Calculated properties

ZrN (zirconium nitride) [Fm-3m], random distribution of Ta on the Zr sublattice, defect-to-lattice-site ratio 12.0:100, corresponding to 24% of the zirconium positions by r2SCAN on PBEsol geometries => approximate percentage of the projected density of states at EF on Zr atoms 51 %, approximate percentage of the projected density of states at EF on N atoms 17 %, approximate percentage of the projected density of states at EF on Ta atoms 31 %
Al3Ti (titanium trialuminide) [I4/mmm], random distribution of Ti on the Al sublattice, D0_22, concentration 6.2/100 of all sites, i.e. 8% of the Al sublattice, initialized ferromagnetically by DFT-PBEsol (remark: relaxed without spin) => approximate percentage of the projected density of states at EF on Ti atoms 93 %, approximate percentage of the projected density of states at EF on Al atoms 7 %
HfN (hafnium nitride) [Fm-3m], random distribution of Ta on the Hf sublattice, defect-to-lattice-site ratio 12.0:100, corresponding to 24% of the hafnium positions by r2SCAN on PBEsol geometries => approximate percentage of the projected density of states at EF on Hf atoms 49 %, approximate percentage of the projected density of states at EF on N atoms 17 %, approximate percentage of the projected density of states at EF on Ta atoms 34 %
Ir (iridium) [Fm-3m], random distribution of W on the Ir sublattice, 2.9 defects per 100 lattice sites by r2SCAN on PBEsol geometries => approximate percentage of the projected density of states at EF on Ir atoms 98 %, approximate percentage of the projected density of states at EF on W atoms 2 %
Al (aluminum) [Fm-3m], random distribution of Re on the Al sublattice, 12.0 defects per 100 lattice sites by r2SCAN on PBEsol geometries => approximate percentage of the projected density of states at EF on Al atoms 38 %, approximate percentage of the projected density of states at EF on Re atoms 62 %
Rh (rhodium) [Fm-3m], random distribution of Ir on the Rh sublattice, 5.8 defects per 100 lattice sites by r2SCAN on PBEsol geometries => approximate percentage of the projected density of states at EF on Rh atoms 95 %, approximate percentage of the projected density of states at EF on Ir atoms 5 %
NiSi (nickel monosilicide) [Pnma], random distribution of Zr on the Si sublattice, defect-to-lattice-site ratio 3.1:100, corresponding to 6% of the silicon positions by r2SCAN on PBEsol geometries (remark: many defects may have changed form on relaxing) => approximate percentage of the projected density of states at EF on Ni atoms 78 %, approximate percentage of the projected density of states at EF on Si atoms 16 %, approximate percentage of the projected density of states at EF on Zr atoms 6 %
Al2La [Fd-3m], random distribution of La on the Al sublattice, defect-to-lattice-site ratio 5.9:100, corresponding to 9% of the aluminum positions by r2SCAN on PBEsol geometries (remark: from only two cells) => approximate percentage of the projected density of states at EF on La atoms 83 %, approximate percentage of the projected density of states at EF on Al atoms 17 %